{"compound": "Si0.5Ge0.5(100) with Si–OH and Ge–H on every dimer, alternating sides along the dimer row", "system": "Cl atom (in Cl5Si2; bonded to Si; one of 5 alike) of the adsorbed product of the step O-H* + Si2Cl6 → O-Si(SiCl3)Cl2* + HCl (SiCl3 = trichlorosilyl), coverage 0.82 per nm²", "method": "HSE06 ΔSCF on r2SCAN+rVV10 geometries", "remark": "not checked against measurements; one random arrangement of the alloy; the product may have lower forms", "Cl 2p3/2 core-level shift (CLS) from the line of Cl bound to Si in gas-phase Si2Cl6 [eV]": -1.57}
{"compound": "clean (111) surface of Ag", "system": "reaction N2H4 → NHNH2* + H* (dissociative adsorption), 1.15 nm² cell", "method": "transition-state theory on RPBE//r2SCAN+rVV10", "remark": "r2SCAN+rVV10 missed its lab check on barriers", "base-10 logarithm of the per-site rate (s⁻¹, per free site) of barrier crossing from the gas at 1 Torr and 100 °C": -18.4, "base-10 logarithm of the per-site rate (s⁻¹, per free site) of barrier crossing from the gas at 1 Torr and 200 °C": -13.9, "base-10 logarithm of the per-site rate (s⁻¹, per free site) of barrier crossing from the gas at 1 Torr and 300 °C": -10.8, "base-10 logarithm of the per-site rate (s⁻¹, per free site) of barrier crossing from the gas at 1 Torr and 400 °C": -8.7}
{"compound": "InN (P63mc) with Ge on 6.25% of the In sites (2.0×10²¹ cm⁻³)", "system": "periodic array of neutral dopants, at the undoped r2SCAN lattice, no spin-orbit coupling", "method": "r2SCAN", "remark": "the same calculation in HSE06 missed its lab check", "blue shift of the absorption edge of the undoped host at the same electron concentration in jellium [eV]": 2.300, "electron effective mass from the plasma frequency (undoped host in jellium, same n) [m_e]": 0.577, "unscreened plasma frequency of the undoped host with the same number of electrons in a jellium background [eV]": 2.19}
{"compound": "wurtzite GaN", "system": "Mn-for-Ga substitution adjacent to a Ca-for-Ga substitution, net spin 2 μB at charge +1 and 3 μB at charge 0", "method": "r2SCAN", "remark": "such energies were too low in their lab check", "vertical emission energy for radiative electron capture at charge state +1 [eV]": 0.93, "vertical defect-to-conduction-band transition energy, initial charge 0 [eV]": 2.16, "vertical emission energy for radiative capture of a hole by the defect in charge state 0 [eV]": 0.21, "vertical photoionization energy for hole emission from charge state +1 [eV]": 1.43}
{"compound": "diamond cubic Si", "space_group": "Fd-3m", "system": "Se on Si's site next to interstitial Cl, charge 0, spin 1/2, about Cs symmetry, nucleus: Cl with 1 Si at 2.06 Å, part of the defect, 3.03 Å from the atom with the most spin", "method": "HSE06", "remark": "probably depends on the cell's size; sensitive to the k-mesh; rough, as it's sensitive to the k-mesh; the isotropic part lacks core polarization; in a test radical the isotropic part was over 25% off the all-electron value", "smallest-magnitude principal value of the ³⁵Cl hyperfine tensor [MHz]": 9.13, "intermediate-magnitude principal value of the ³⁵Cl hyperfine tensor [MHz]": 9.29, "³⁵Cl A-tensor eigenvalue with the largest absolute value [MHz]": 12.3}
{"compound": "bare W(110) slab", "system": "F atom (in C4F3; bonded to C; one of 3 alike) of reacted hexafluorobutadiene (split into 3 × F (on W) and C4F3 (on W)), coverage 0.88 per nm²", "method": "r2SCAN ΔSCF on r2SCAN+rVV10 geometries", "remark": "not checked against measurements; other products may be lower", "ΔE_B(F 1s) + Φ(adsorbate-free surface), relative to the average over 6 F bonded to C in gaseous C4F6 [eV]": -3.92, "initial-state part of the F 1s shift (relative to F bonded to C in gaseous C4F6, a mean over 6 such atoms, after adding the adsorbate-free surface's work function) [eV]": -0.90, "final-state (screening) part of the F 1s shift (relative to F bonded to C in gaseous C4F6, a mean over 6 such atoms, after adding the adsorbate-free surface's work function) [eV]": -3.02}
{"compound": "the reaction Mo(CH2CHCH2)Cp(CO)2* → Mo(cyclo[CCHCHCHCH])(CH2CHCH2)(CO)2* + H* on Mo(321) precovered with 6.6 CO per nm²", "system": "1.67 nm² cell", "method": "rev-vdW-DF2", "remark": "this method missed its lab check on clean surfaces' barriers; the barrier may be far too high, as the path may not begin at the reactant's lowest pose; the barrier may be too low, as DFT didn't follow the whole path; the clean surface was searched harder than the layer", "transition-state energy relative to that on the clean surface, both referenced to the gas phase [eV]": 2.60}
{"compound": "Hf0.5Zr0.5O2:Sc,H (P21/c monoclinic) with 6.25% cation-site Sc and 3.12% anion-site H", "system": "stress-free, one quasi-random Hf15Zr15Sc2O62H2 cell", "method": "r2SCAN+rVV10", "Z*(Sc), mean [e]": 3.90, "Z*(Hf), mean [e]": 5.15, "Z*(Zr), mean [e]": 5.22, "Z*(O), mean [e]": -2.60, "Z*(H), mean [e]": -0.91}
{"compound": "OsSi", "space_group": "Pm-3m", "system": "unsupported 0.21-nm-thick nanosheet with (110) faces, made, 1 atomic layer", "method": "RPBE on rescaled r2SCAN geometries", "largest atomic moment, m_max [Bohr magnetons]": 0.78, "algebraically smallest magnetic moment on any atom (largest moment defined as positive) [Bohr magnetons]": -0.03, "summed site magnetic moments Σm_i per 2-atom cell [Bohr magnetons]": 0.75}
{"compound": "wurtzite-phase Al0.67Sc0.33N (0001) layer between two grounded Ti-terminated TiN (111) contacts", "system": "8 cation planes thick, ordered alloy with zigzag chains of the rarer cation, rock-salt TiN strained to fit the film, abrupt single-domain model, polarized from bottom to top, with one added H atom in the layer of cation plane 5 from the bottom, one per 55 Å², neutral cell", "method": "r2SCAN+rVV10", "remark": "not checked against measurements; the electrode is strained by up to 5.6%", "distance from the added H to the nearest Sc after relaxation [Å]": 2.19, "distance from the added H to the nearest N after relaxation [Å]": 1.03, "distance from the added H to the nearest Al after relaxation [Å]": 2.09}
{"compound": "cyclic C(CH2CH3)CH2CH2CH2CH adsorbed on Al-terminated NiAl(100)", "method": "optB88-vdW//rev-vdW-DF2", "remark": "the same calculation in rev-vdW-DF2 missed its lab check on binding energies", "free energy of adsorption with harmonic vibrational contributions at 200 °C and 10 Pa [eV]": -0.46, "free energy of adsorption with harmonic vibrational contributions at 300 °C and 10 Pa [eV]": -0.17, "free energy of adsorption with harmonic vibrational contributions at 400 °C and 10 Pa [eV]": 0.11}
{"compound": "polar tetragonal (P4mm) BaTiO3(001) slab between the (001) faces of two short-circuited platinum electrodes", "system": "17 cation planes thick, ending in TiO2, fcc Pt strained to fit the film, abrupt single-domain model, with Nb in place of all the outermost cations at its top interface, polarized toward the top interface, planes counted from the interface that the polarization points away from", "method": "r2SCAN+rVV10", "remark": "not checked against measurements", "average cation charge from Bader analysis in cation layer 7 [e]": 2.28, "average cation charge from Bader analysis in cation layer 8 [e]": 1.56, "average cation charge from Bader analysis in cation layer 9 [e]": 2.28, "average cation charge from Bader analysis in cation layer 10 [e]": 1.56, "average cation charge from Bader analysis in cation layer 11 [e]": 2.28, "average cation charge from Bader analysis in cation layer 12 [e]": 1.56}
{"compound": "bridged organosilica glass (SiCOH) with 25% CH2 and 75% O bridges (simulated as Si32C16O48H32)", "system": "reaction Si-O + H2S → Si-SH + H-O of one molecule with one Si-O bond, at one 1.62 Å bond picked for a low product, with the attacked Si bonded to 4 O, and the leaving O to 2 Si at an angle of 131° to the bond", "method": "r2SCAN on r2SCAN+rVV10 geometries", "remark": "barely checked against measurements; the glass is a bond-switching model; probably about 0.2 eV too low, to judge by coupled cluster on molecules", "E_TS (vs. free gas + empty glass) [eV]": 2.69, "ΔE‡ relative to the molecule's lowest minimum beside the bond [eV]": 2.83}
{"compound": "the second intermediate in the aqueous cleavage of the Si-Ge bond of SiH(OH)2-GeH3 (a cluster model of SiGe) by OH⁻ with N(CH3)4⁺", "system": "3 further explicit waters, etchant at 1 mol/L, its parts already together, associative path; at this point: with the bond broken and a new group on the center", "method": "ωB97M-V/SMD//B3LYP-D4", "q_IAO(central Si) [e]": 1.67, "partial charge on the leaving germanium from intrinsic atomic orbital analysis [e]": -0.38}
{"compound": "first transition state in the aqueous cleavage of the B-O bond of B(OH)2-OSi(OH)3 (a cluster model of borosilicate glass) by acid hydrolysis with H3O⁺", "system": "6 further explicit waters, etchant at 1 mol/L, associative path; at this point: B-O forms", "method": "ωB97M-V/SMD//B3LYP-D4", "WBI(B–O_leaving)": 0.91, "q_IAO(central B) [e]": 0.92, "partial charge on the leaving oxygen from intrinsic atomic orbital analysis [e]": -0.87, "B-O Wiberg bond order (forming bond)": 0.26}
{"compound": "amorphous In-Ga-Zn-O (In:Ga:Zn = 2:1:2)", "system": "O atom (bonded to 2 In and 1 Ga; 3.74 Å from the defect) at an O vacancy (charge +2; the missing O was bonded to 3 In and 1 Zn; nearest metals Zn at 2.0 Å, In at 2.2 Å, In at 2.6 Å, Zn at 2.8 Å and In at 3.2 Å)", "method": "r2SCAN", "remark": "not checked against measurements; a learned potential made the glass; without the cell's charged background, about 0.2 eV higher per unit of positive charge; with the core hole its sign may differ", "initial-state oxygen 1s core-electron binding energy minus its mean value in the film without defects [eV]": -0.16, "defect-induced initial-state shift in the O 1s binding energy of the same atom [eV]": 0.01}
{"compound": "amorphous InGaO_x (In/Ga = 2/1)", "system": "Ga atom (neighbours O at 1.82, 1.83, 1.83 and 1.94 Å; nearest metal Ga at 3.00 Å; 3.17 Å from the defect) at interstitial H (charge +1; as a hydroxyl; nearest metals In at 2.5 Å, In at 2.6 Å, In at 2.7 Å, In at 2.7 Å and Ga at 3.2 Å)", "method": "r2SCAN", "remark": "such values missed their lab check; a learned potential made the glass", "NQCC C_Q for Ga-71 [MHz]": 21.1, "EFG asymmetry parameter η": 0.89}
{"compound": "a-InGaZnO4 with OH (reconstructed), OH → Br at 6.9 nm⁻²", "system": "recoil ejection of InBr from the surface, kick along the outward normal to the group InBr as a whole, which has 3 In-O and 2 In-Br bonds to the surface and whose In lies 1.83 Å below the highest atom, 1.16 nm² cell at 0 K, one trajectory after a recoil of 8.896 eV, the departing fragment being the kicked atoms with any ligands that hung on them, less any that have broken away", "method": "r2SCAN molecular dynamics", "remark": "a learned potential made the glass", "perpendicular kinetic energy of the ejecting fragment, t = 197.04 fs [eV]": 1.06, "perpendicular kinetic energy of the ejecting fragment, t = 248.04 fs [eV]": 0.91, "perpendicular kinetic energy of the ejecting fragment, t = 305.03 fs [eV]": 0.62, "perpendicular kinetic energy of the ejecting fragment, t = 374.03 fs [eV]": 0.56, "perpendicular kinetic energy of the ejecting fragment, t = 437.03 fs [eV]": 0.57}
{"compound": "HfO2", "space_group": "Pca21", "system": "In-for-Hf substitution, charge +1, spin 1, about C1 symmetry, nucleus: In with 7 O at 2.06 to 2.44 Å, part of the defect, 2.33 Å from the atom with the most spin", "method": "r2SCAN on HSE06 geometries", "remark": "a lower, rearranged state exists; the electron may be partly the host's own; the isotropic part lacks core polarization", "indium-115 isotropic HFC constant [MHz]": -84.6, "anisotropic ¹¹⁵In hyperfine interaction constant b (A∥ = a + 2b) [MHz]": 0.90}
{"compound": "cubic BAs", "space_group": "F-43m", "system": "Ta migration by the interstitial mechanism, path: the lowest for long-range travel, charge +1", "method": "r2SCAN", "remark": "not checked against measurements", "ΔP_min, lowest principal value of the transition-state elastic dipole tensor less the orientational average of the ground-state one (P > 0 for expansion) [eV]": -9.5, "ΔP_2 (ΔP_1 ≤ ΔP_2 ≤ ΔP_3), principal values of the saddle-point elastic dipole minus the orientation-averaged ground-state dipole, positive = expansive [eV]": 1.2, "largest eigenvalue of ΔP_ij = P_ij(saddle) − ⟨P_ij(ground state)⟩ averaged over orientations (positive for lattice expansion) [eV]": 19.4}
{"compound": "(101)-oriented alpha-cristobalite SiO2 with a silanol number of 4.9 OH/nm2 (all single silanols)", "system": "reaction O-WCl5* + NH3 → O-WCl4(NH2)* + HCl (co-reactant's ligand exchange; following O-H* + WCl6 → O-WCl5* + HCl; the grafted W is bonded to one O of the surface), 1.63 nm² cell", "method": "r2SCAN+rVV10", "remark": "this method missed its lab check on barriers", "energy barrier relative to the adsorbed reactants [eV]": 1.10, "ΔE_TS (vs. separated reactants) [eV]": 0.40, "transition-state energy relative to the adsorbed products [eV]": 0.77}
{"compound": "IrAl", "space_group": "Pm-3m", "system": "vacancy-assisted Ti migration, on Al's site, paired with a vacancy of Al", "method": "RPBE on r2SCAN geometries", "remark": "not checked against measurements; activation energies built on it missed their lab check", "migration energy for three-dimensional diffusion [eV]": 3.16, "energy of the highest solute–vacancy exchange transition state above the lowest-energy solute–vacancy pair [eV]": 3.16}
{"compound": "α-Al2O3", "system": "O self-interstitial adjacent to a La-for-Al substitution, charge -2, atom: Al with 6 O at 1.77 to 2.31 Å, 3.9 Å from the defect", "method": "r2SCAN", "ground-state Bader charge of Al [e]": 2.50, "Bader charge difference Δq of Al (defective minus pristine crystal) [e]": -0.01}
{"compound": "intermediate of the gas-phase ligand exchange Zr(N(CH3)2)4 + BH3 → ZrH(N(CH3)2)3 + BH2N(CH3)2", "system": "singlet, with both the old and the new bonds", "method": "ωB97X-D3(BJ)", "Zr–N distance (bond broken in the reaction) [Å]": 2.27, "Zr-N Mayer bond order (bond broken by the reaction)": 0.40, "B–H distance (bond broken in the reaction) [Å]": 1.25, "B-H Mayer bond order (bond broken by the reaction)": 0.80, "distance between the Zr and H atoms that become bonded in the reaction [Å]": 2.27, "Mayer bond index of the Zr-H bond that the reaction creates": 0.14}